At the PET-OMAD-S+D3(BJ) (machine-learned potential) level, SiBr4 (No. 121) (under 4 GPa pressure) (remark: without LO-TO splitting) shows a highest Γ-point phonon frequency of 484 cm⁻¹.